Crystal; Symmetry; System; Theory; Atomic volume [Å³ per atom]
tetragonal ordered Sn0.5Ge1.5Pb3; I-4m2; (001) biaxial strain, ε = +3%; r2SCAN meta-GGA; 36.0
triclinic CuAgAl2Te4; P1; (001) biaxial strain, ε = +1%; SevenNet-0 (machine-learned potential); 30.2